| Formula | Symmetry | Method | ΔE_mix vs. F-43m SiC and F-43m TaC [meV atom⁻¹] |
|---|---|---|---|
| TaSi3C4 | P-43m | PBE | 315.8 |